DFT results

Q: What does r²SCAN+rVV10 give for HfO₂ (polar orthorhombic Pca2₁) doped with Gd on 12.5% of the cation sublattice and charge-balanced by vacancies on 3.12% of O sites (epitaxial constraint: polar phase (001), biaxial strain 0%, orientation of lowest energy for this phase, 1 SQS, Hf₂₈Gd₄O₆₂)?
A: The effective coordination number of Gd is 6.8, the d_mean(Gd), bond length is 2.317 Å, the effective coordination number of Hf is 6.5, the d_mean(Hf), bond length is 2.125 Å, the effective coordination number of O is 3.3 and the d_mean(O), bond length is 2.138 Å.